First-principles data

PBEsol (partly with r²SCAN force constants) + T-matrix and Boltzmann transport run on beta-SiC, Pt_C, charge +2, no free-carrier scattering, 1e20 defects/cm³ (remark: the same calculation in r2SCAN missed its lab check on dopants that give free carriers; the defect's scattering is probably a little low; from a small supercell, whose images affect the defect strongly) finished: κ_L (300 K, defect IFC perturbation only) = 264 W m⁻¹ K⁻¹
transition-state theory on optB88-vdW//r²SCAN+rVV10 run on bare Ru(0001), reaction MoO2Cl2 → MoO2Cl* + Cl* at a full inhibitor layer of acetylacetone (enol) (bound by Hacac → C5H7O2* + ½ H2; 2.5 per nm²), 1.57 nm² cell, gas at 10 Pa (remark: not checked against measurements; from a constrained structure, not a true saddle; other bonds change too; the product can fall back, so it assumes a further step that takes 1 s; the top may be a constrained point on the way into the layer; with estimated vibrations) finished: log10 of the net turnover frequency in s⁻¹ at 250 °C, neglecting competing reactions = -5.8, log10 of the net turnover frequency in s⁻¹ at 400 °C, neglecting competing reactions = -7.5, log10 of the net turnover frequency in s⁻¹ at 550 °C, neglecting competing reactions = -8.6
HSE06 + one-dimensional multiphonon theory run on monoclinic HfO2 (P2_1/c, no. 14), Mg_Hf, net spin 1 μB at charge +1 and 0 μB at charge 0 (remark: the same atoms are lower as another defect; the host also self-traps holes; from an extrapolated curve; near or past the s-wave limit, so it only shows fast capture; such values missed their lab check badly, and real capture can be far faster) finished: σ_p (direct multiphonon, 300 K, q = 0) = 5.7e-14 cm², σ_p (direct multiphonon, 150 K, q = 0) = 6.9e-14 cm², σ_p (direct multiphonon, 450 K, q = 0) = 5.3e-14 cm², C_p (300 K, direct multiphonon capture, defect charge q = 0 before capture) = 3.8e-07 cm³/s, activation energy of the hole capture cross section near 300 K for charge state 0 = -0.01 eV
r²SCAN+rVV10//rev-vdW-DF2 run on MoOCl4(ad) → MoCl4(ad) + O(ad) on β-Mo2N(001) (Mo/N-terminated) (remark: this method puts whole depositions too far uphill; may include the slab's own magnetism) finished: ΔE_rxn (species adsorbed separately) = -0.52 eV
HSE06 hybrid DFT run on wurtzite AlN (P6_3mc, no. 186), Al_N, charge +3, spin 1/2, about C1 symmetry, nucleus: N with 4 Al at 1.83 to 1.93 Å, 2.82 Å from the atom with the most spin (remark: this charge is never the stable one) finished: principal component of A(¹⁴N) with the smallest absolute value = 13.9 MHz, nitrogen-14 hyperfine interaction tensor eigenvalue with the middle absolute value = 14.1 MHz, ¹⁴N hyperfine A-tensor eigenvalue with the largest absolute value = 21.8 MHz, part of the ¹⁴N hyperfine constant a_iso due to core-electron spin polarization = -2.29 MHz
RPBE on rescaled rev-vdW-DF2 geometries run on B-substituted TaSi2(10-12) (Si-terminated, one Si → B, site depth 1.9 Å), B relaxes off the site (remark: the same calculation in rev-vdW-DF2 missed its lab check on pure metals) finished: substitutional impurity formation energy (μ_B set by gaseous BH3 minus 3/2 H2, μ_Si by bulk solid Si) = 0.52 eV, solute segregation energy (zero at the corresponding site 4.2 Å deep, negative where this site is more stable) = -0.16 eV
transition-state theory on rev-vdW-DF2//r²SCAN+rVV10 (no better than guessing on published processes) run on uncovered Cu(111) compared with a SiOCH surrogate, methylated amorphous SiO2 carrying 2.8 Si-bound CH3 and 1.4 OH per nm², initial uptake of bis(cyclopentadienyl)cobalt after the inhibitor butanethiol (100 Pa; a full layer wherever it stays), precursor at 10 Pa (remark: this method missed its lab check on sticking probabilities; first steps on ideal surfaces, not a film's selectivity; one patch of a glass that a learned potential made; the slab may have a lower form; this approach missed its lab check on selectivity; uptake on Cu(111) is rough) finished: lg of the substrate-to-substrate uptake rate ratio, Cu(111) divided by SiOCH, T = 150 °C = -24.3, lg of the substrate-to-substrate uptake rate ratio, Cu(111) divided by SiOCH, T = 250 °C = -20.5
ωB97M-V/SMD//B3LYP-D4 with no outer waters and a literature proton hydration energy run on formation of the [SnCl3(OH)2(H2O)]⁻ anion by H⁺ release from aqueous [SnCl3(OH)(H2O)2] (remark: this method missed its lab check; the method's mean absolute error on like measurements is 4.1 log units) finished: pKa (25 °C) = -0.2, standard reaction Gibbs energy at 25 °C = -1.0 kJ mol⁻¹
harmonic transition-state theory on optB88-vdW//rev-vdW-DF2 run on reaction Rh(acac)(CO)2* → Rh(CH3C(O)CHC(CH2)O)(CO)2* + H* on Rh(111) precovered with 5.7 NH per nm², 1.57 nm² cell, acac: acetylacetonate (remark: the same calculation in rev-vdW-DF2 missed its lab check on clean surfaces' barriers; the barrier may be too high, as the path starts above the reactants' lowest state; may be too fast, as any rise to the separated fragments isn't counted) finished: log10 k_fwd (s⁻¹) at 200 °C = 3.4, log10 k_fwd (s⁻¹) at 300 °C = 4.8, log10 k_fwd (s⁻¹) at 400 °C = 5.8, log10 of the reactive uptake coefficient at 300 °C, excluding site blocking by the layer = 0.0
r²SCAN+rVV10 run on hydroxylated α-cristobalite SiO2(101) (single silanols, 4.9 OH/nm²), Ta atom (bonded to 5 O, and to O of the surface) of intact adsorbed Ta(OEt)5, coverage 0.61 per nm² finished: shortest Ta–O bond length = 1.88 Å, longest Ta-O bond distance = 2.05 Å, length of the Ta-O bond to the substrate = 2.29 Å, perpendicular height above the outermost heavy atom of the adsorbate-free substrate = 2.1 Å
r²SCAN+rVV10 run on Mg and Ti co-doped wurtzite AlN (16.7% and 16.7% of cation sites, respectively), (0001) film at -2% biaxial strain, one quasi-random Al32Mg8Ti8N48 cell finished: mean Z* of N normal to the c axis = -2.64 e, mean transverse (Born) effective charge Z*_T of N for displacement and polarization along c = -2.78 e
r²SCAN+rVV10 run on fluorinated monoclinic ZrO2(-111), with 18.0 F per nm², etch step *ZrF5 + *O + HF(g) + HF(g) → *ZrF5-F + *O-H + HF(g) (HF splitting its H-F bond over ZrF5 and O, with a second HF as the proton's relay), 1.33 nm² cell (remark: not checked against measurements; a higher saddle may lie on the way; other bonds change too; the barrier may be largely the molecule's release from another site; the product isn't quite the equation's; the saddle covers only a later part of the step; the saddle covers only part of the step; the surface is metastable, as it has a lower form) finished: E_a,rev (from adsorbed products) = 0.81 eV
HSE06 ΔSCF on r²SCAN+rVV10 geometries run on chlorinated rutile TiO2(110), with 2.6 terminal Cl and 2.6 bridging Cl per nm², surface Cl atom (bonded to 2 Ti; 0.6 Å below the surface's top heavy atom; one of 3 alike) (remark: its lab check passed, but had no case like this) finished: chlorine 2p3/2 ionisation energy referred to the vacuum level and calibrated against one measured line = 204.84 eV
r²SCAN-D4//PBE0-D3(BJ) run on the gas-phase reaction ScCp3 → ScCp2 + Cp (remark: not checked against measurements) finished: bond strength as the dissociation enthalpy at T = 298 K = 291.0 kJ mol⁻¹
transition-state theory on r²SCAN+rVV10 run on clean (110) facet of W, reaction MoF6 → MoF5* + F* at a full inhibitor layer of butanethiol (bound by BuSH → C4H9* + S* + ½ H2; 2.7 per nm²), less one molecule per cell,, 1.48 nm² cell, gas at 10 Pa (remark: not checked against measurements; from a constrained structure, not a true saddle; with estimated vibrations) finished: log10 of the net turnover frequency in s⁻¹ at 250 °C, neglecting competing reactions = 4.2, log10 of the net turnover frequency in s⁻¹ at 400 °C, neglecting competing reactions = 4.1, log10 of the net turnover frequency in s⁻¹ at 550 °C, neglecting competing reactions = 3.9
rev-vdW-DF2 run on Mo(CH2CHCH2)Cp(CO)2 adsorbed on Mo(110) precovered with 11.4 H per nm², 1.75 nm² cell (remark: this method missed its lab check on clean surfaces; an adsorbed state may be short-lived) finished: adsorbate binding energy (negative = attractive) = -3.38 eV